Computed values

Calculations on Mg4Au3Zn [P4/mmm] with r2SCAN meta-GGA yield a L* (CIELAB colour) of 95, an a* of 0.00, a colour coordinate b* of 1 and a CIELAB chroma of 1.